DFT results

| compound | case | theory | remark | excess stress per surface in the direction of the 6.37 Å cell edge (positive values tensile) [N/m] | surface excess stress per side of the slab, at right angles to the 6.37 Å cell axis (negative if compressive) [N/m] | absolute in-plane excess shear stress per surface parallel to the 6.37 Å cell edge [N/m] |
|---|---|---|---|---|---|---|
| freestanding (0001)-oriented film of wurtzite GaN (P63mc, 6 cation layers thick) | (2×2) cell, Cl⁻(ads) on the + face, H⁺(ads) on the − face, 4 of each per 35 Å² | r²SCAN+rVV10 | not checked against measurements; the relaxation didn't fully converge; includes the effect of the field from its faces' net charge | -1.29 | -1.27 | 0.00 |